Neutral antisite palladium on the titanium sublattice (site 1 of 2) in titanium palladium silicide (Ti₂PdSi₂) (No. 12) (30-atom cell) was studied in r²SCAN, where its mean radial displacement of the defect's first coordination shell (positive outward) equals -0.013 angstrom and its maximum host-atom displacement equals 0.074 angstrom.
Within HSE, Rh5Cu (C2/m) is found to have a N(E) within ~0.2 eV of EF of 0.988 states/eV per atom.
Calcium on the magnesium site in magnesium iron bismuth oxide (MgFeBi₂O₆) (No. 146) (1 in 4) was studied in r²SCAN (remark: doubtful), where its spin polarisation of the electronic states near the Fermi level equals 91.67 %, its total spin magnetic moment of the cell equals 16 Bohr magnetons and its largest local magnetic moment (spin contribution) equals 3.455 Bohr magnetons.
Within GGA-PBEsol, a neutral vacancy on the indium sublattice (next to 2 P and 2 Sb) in In₆NPSb₄ (No. 25) (24-atom cell, from the pure elements) is found to have a formation energy E_f of 2.61 eV.
Within r²SCAN, the (010) surface of hafnium molybdenum platinum silicide (Hf₂MoPtSi₂) (No. 26) (15.4 Å film) is found to have a vacuum work function of 4.29 eV.
Vanadium on the molybdenum site in niobium molybdenum oxide (Nb₂Mo₂O₁₁) (No. 166) (1 in 4) was studied in rVV10, where its substitution energy E_sub equals 0.88 eV.
B substituting for O in Zr3O (R-3c) (1 in 8) was studied in GGA-PBEsol, where its substitution energy E_sub equals 5.46 eV.
Fe substituting for In in L12 Pt3In (Pm-3m) (1 in 8) was studied in vdW-DF2, where its substitution energy E_sub equals 0.58 eV.
the Ti-Mn-Al-Ga compound Ti₄Mn₁₆AlGa₃ (No. 215) was studied in PET-OMat-S (machine-learned potential), where its K0 equals 181 GPa.
Within HSE, a neutral vacancy on the copper sublattice in Sc-Pt-Ag-Cu compound Sc₄Pt₂AgCu (No. 166) (32-atom cell, from the pure elements) (remark: doubtful: it includes the strain energy of another functional's geometry) is found to have a formation energy E_f of 0.59 eV.
Within HSE, Ga substituting for Mg in MgCu2SiS4 (Pmn21) (1 in 4) (remark: doubtful: it includes the strain energy of another functional's geometry) is found to have a substitution energy E_sub of 2.90 eV.
Lithium on the tantalum site in perovskite TaKO₃ (1 in 8) was studied in GGA-PBEsol, where its total spin magnetic moment of the cell equals 3.999 Bohr magnetons and its largest local magnetic moment (spin contribution) equals 0.365 Bohr magnetons.
the Ti-Nb-W-Al compound TiNbWAl (No. 216) was studied in LDA, where its N(E) within ~0.2 eV of EF equals 0.350 states/eV per atom and its average electron speed at the Fermi level equals 1.934 10⁵ m/s.
Within HSE, a neutral vacancy on the zinc sublattice (site 2 of 5) in Zn₅Cd₅S₈Se₂ (No. 8) (40-atom cell) (remark: doubtful: the moment doesn't fit the electron count, so bands are partly filled on this k-mesh) is found to have a calculated maximum gap around the Fermi energy of 1.651 eV, a calculated energy separation between the highest filled and lowest empty states of 0.000 eV, a total spin magnetic moment of the cell of 1 Bohr magnetons and a largest local magnetic moment (spin contribution) of 0.274 Bohr magnetons.
the Ir-Rh-Al compound Ir₃RhAl₄ (No. 139) was studied in HSE (remark: doubtful: it includes the strain energy of another functional's geometry), where its enthalpy of formation equals -1.21 eV atom⁻¹.
Within r²SCAN, a (001)-oriented film of scandium titanium antimonide (Sc₄TiSb₅) (about 14 Å thick ({100} on the underlying cubic axes), with Zr for the outermost Sc) is found to have a vacuum work function of 3.88 eV.
the Y-Lu-Ni-Cd compound YLu₃Ni₁₆Cd₄ (No. 215) was studied in BEEF-vdW, where its enthalpy of formation equals -0.36 eV atom⁻¹.
Within LDA, MoVS2Se2 (Pm) is found to have a N(E) within ~0.4 eV of EF of 0.348 states/eV per atom, a spin polarisation of the electronic states near the Fermi level of -5.11 % and a largest local magnetic moment (spin contribution) of 0.689 Bohr magnetons.
Within PET-OMAD-S (machine-learned potential), cesium lead thallium chloride (CsPbTlCl₆) (No. 149) is found to have a volume per atom of 36.8 A^3/atom.
A neutral vacancy on the gallium sublattice in Pt-Cu-Ga compound Pt₂CuGa (No. 123) (32-atom cell, from the pure elements) was studied in PET-OMat-S (machine-learned potential), where its formation energy E_f equals 2.27 eV.
Within PBE0, a neutral sulfur self-interstitial in barium scandium gold sulfide (BaScAuS₃) (No. 63) (36-atom cell) is found to have a calculated maximum gap around the Fermi energy of 2.953 eV and a calculated energy separation between the highest filled and lowest empty states of 2.953 eV.
Within GGA-PBEsol, strontium on the barium site in tetragonal TiBaO₃ (1 in 8) is found to have a substitution energy E_sub of -0.10 eV.
Within HSE, O substituting for C (site 3 of 7) in V2Ta3Nb2C7 (R3m) (14.3% O) is found to have a N(E) within ~0.4 eV of EF of 0.367 states/eV per atom.
Within vdW-DF-cx, a (11-20)-oriented film of titanium tin nitride (Ti₂SnN) (about 8 Å thick (on the ordered crystal's own axes), with Pb for the outermost Sn) is found to have a N(E) within ~0.2 eV of EF of 0.629 states/eV per atom.